Simulation summary

compound, system, method, remark, BE(Ru 3d5/2) relative to the Fermi edge with single-line experimental calibration [eV], Ru 3d5/2 chemical shift referenced to the substrate's own Ru 3d5/2 line [eV]
Ru(0001)-(2×2) with 0.25 ML of O in hcp sites, "surface Ru atom (bonded to O and 9 Ru, and to O of the adsorbate; 1.1 Å below the adsorbate-free surface's top heavy atom; one of 2 alike) beside reacted N2O (split into N2 (on Ru) and O (on Ru)), adsorption density 0.99 nm⁻²", PBEsol ΔSCF on r2SCAN+rVV10 geometries, other products may be lower, 280.27, 0.28